Calculated properties

PBE gives Si-site Ge in cubic platinum palladium silicide PtPdSi [F-43m, cubic] (site fraction 1/8) a D(E) averaged from about 0.4 eV below to about 0.4 eV above E<sub>F</sub> of 0.423 states/eV per atom.
PBE+D3(BJ) predicts that an isolated sheet of hexagonal ZrSSe [P6<sub>3</sub>mc, hexagonal] (4 ML) (remark: doubtful) has an ionization potential (IP) of 5.79 eV.
r2SCAN+rVV10 gives monoclinic ordered W<sub>0.5</sub>Mo<sub>0.5</sub>Se<sub>2</sub> [C2/m, monoclinic] an average spacing between neighboring layers of 6.565 Å.
PBE+D2 gives marcasite-type RuP<sub>2</sub>(100) [Pnnm, orthorhombic] (5.1 Å thick film) (remark: doubtful: it includes the strain energy of another functional's geometry) an E<sub>surf</sub> of 2.82 J m⁻².
PBEsol gives monoclinic palladium platinum cobalt oxide Pd<sub>2</sub>PtCo<sub>3</sub>O<sub>6</sub> [C2/m, monoclinic] a shortest interatomic distance of 1.881 Å.
HSE06@PBE predicts that orthorhombic magnesium lead sulfide MgPbS<sub>2</sub> [Pmmn, orthorhombic] has a computed band-gap energy of 1.72 eV.
SevenNet-0 (machine-learned potential) predicts that the (11-20) face of trigonal Li<sub>5</sub>Al<sub>4</sub> intermetallic [P-3m1, trigonal] (6.7 Å thick film) has an E<sub>surf</sub> of 0.73 J m⁻².
PBEsol predicts that rhombohedral zinc aluminum carbide ZnAl<sub>3</sub>C<sub>3</sub>(11-20) [R3m, rhombohedral] (5.1 Å thick film) has an E<sub>surf</sub> of 1.84 J m⁻².
SCAN predicts that an isolated sheet of monoclinic ordered Hf<sub>0.5</sub>Ti<sub>0.5</sub>S<sub>2</sub> [P2/m, monoclinic] (thickness 1 layer) has an ionization potential (IP) of 6.34 eV.
HSE03 predicts that β-Si<sub>3</sub>N<sub>4</sub>(0001) (7.3 Å thick film) has a conduction band minimum below the vacuum level of 3.49 eV. Experiment gives Si3N4 (amorphous) an electron affinity of 2.1 eV.
PBE predicts that a neutral Zn vacancy defect in cubic perovskite ZnRbF<sub>3</sub> [Pm-3m, cubic] (35-site supercell, all Δμ = 0 relative to the elemental phases) has a ΔE<sub>f</sub> of 6.45 eV.
r2SCAN gives Sb substituting for Zn in defect chalcopyrite ZnGa2S4 [I-4] (1 in 5) a net spin magnetization integrated over the cell of 0.998 μB and a largest atomic spin magnetic moment of 0.262 μB.
PBE0@PBE predicts that NaInS2 [R-3m] has a computed band-gap energy of 3.51 eV. In the lab, NaInS2 (R-3m) shows a band gap of 2.3 eV.
PET-MAD-S 1.6 (machine-learned potential) predicts that trigonal Ga<sub>2</sub>NP(11-20) [P3m1, trigonal] (7.0 Å thick film) has an E<sub>surf</sub> of 0.45 J m⁻².
optB88-vdW gives a neutral Te vacancy (site 4 of 8) in MoW3Te8 [Pm] (24-atom cell, from the pure elements) (remark: doubtful: it includes the strain energy of another functional's geometry) a ΔE<sub>f</sub> of 2.25 eV.
r2SCAN predicts that trigonal zinc sulfide ZnS [P3m1, trigonal] has a lattice parameter a of 3.809 Å and a lattice parameter c of 24.90 Å.
PBEsol gives Y-site Sr in rhombohedral lanthanum yttrium aluminum oxide LaYAl<sub>2</sub>O<sub>6</sub> [R32, rhombohedral] (site fraction 1/4) a lattice parameter a of 5.322 Å, a lattice parameter c of 12.88 Å, an average of the 3 shortest interatomic distances from the doping site of 2.462 Å and a relative change in mean atomic volume of 0.702 %.
rVV10 predicts that a neutral Nb-on-Mo antisite (site 2 of 3) in NbMo3S8 [Pmm2] (24-atom cell) (remark: doubtful) has a D(E) averaged from about 0.4 eV below to about 0.4 eV above E<sub>F</sub> of 0.360 states/eV per atom.
r2SCAN predicts that Si-site Ni (site 1 of 5) in orthorhombic ordered WGe<sub>0.25</sub>Si<sub>1.75</sub> [Amm2, orthorhombic] (site fraction 1/21) has a lattice parameter a of 9.098 Å, a lattice parameter b of 4.542 Å, a lattice parameter c of 7.900 Å, an average of the 10 shortest interatomic distances from the doping site of 2.599 Å and a relative change in mean atomic volume of -0.116 %.
PET-OMAD-S (machine-learned potential) gives a neutral H interstitial defect in rhombohedral MgCdSSe [R3m, rhombohedral] (28-site supercell, all Δμ = 0 relative to the elemental phases) a ΔE<sub>f</sub> of 1.16 eV.
LDA gives tetragonal KO<sub>4</sub>I(001) [I4<sub>1</sub>/a, tetragonal] (6.5 Å thick film) (remark: doubtful: it includes the strain energy of another functional's geometry) an E<sub>surf</sub> of 0.26 J m⁻².
LAK gives chalcopyrite InAgSe<sub>2</sub>(110) [I-42d, tetragonal] (8.6 Å thick film) an ionization potential (IP) of 5.92 eV.
r2SCAN+rVV10 gives an isolated sheet of orthorhombic HAlO<sub>2</sub> [Cmc2<sub>1</sub>, orthorhombic] (2 ML) an ionization potential (IP) of 6.06 eV.
HSE06@PBE predicts that monoclinic MoSTe [Cm, monoclinic] has a computed band-gap energy of 1.22 eV.
PBE predicts that Si-site Bi (site 2 of 3) in trigonal NbSiC<sub>2</sub> [P3m1, trigonal] (16.7% Bi doping) has an average of the 4 shortest interatomic distances from the doping site of 2.510 Å and a relative change in mean atomic volume of 9.180 %.
r2SCAN predicts that a neutral O vacancy (site 3 of 8) in NbWTi2O8 [Pm] (24-atom cell, from the pure elements) has a ΔE<sub>f</sub> of 5.88 eV.
PBE+D3(BJ) predicts that a neutral Li vacancy defect in orthorhombic LiMg intermetallic [Amm2, orthorhombic] ((10-10) biaxial strain ε = -1.5%, 32-atom cell, Li-rich limit) (remark: doubtful: it includes the strain energy of another functional's geometry) has a ΔE<sub>f</sub> of 1.04 eV.
EAM (force field) gives the (11-20) surface of W6Mo [R-3] (17.9 Å film) an E<sub>surf</sub> of 3.00 J m⁻².
PBE gives rhombohedral AlInAsSb(11-20) [R3m, rhombohedral] (8.8 Å thick film) an E<sub>surf</sub> of 0.49 J m⁻².
PBEsol predicts that orthorhombic tungsten phosphide WP<sub>2</sub>(010) [Cmc2<sub>1</sub>, orthorhombic] (5.6 Å thick film) (remark: doubtful: it includes the strain energy of another functional's geometry) has an E<sub>surf</sub> of 1.65 J m⁻².
MACE-MPA-0 (machine-learned potential) predicts that a neutral O vacancy defect (site 1 of 3) in orthorhombic ordered Sn<sub>0.75</sub>Ge<sub>0.25</sub>O<sub>2</sub> [Immm, orthorhombic] (24-site supercell, all Δμ = 0 relative to the elemental phases) has a ΔE<sub>f</sub> of 4.11 eV.
PBEsol gives monoclinic ZrHf<sub>2</sub>GeSi<sub>2</sub>N<sub>8</sub> [C2, monoclinic] a volume of 11.9 A^3/atom.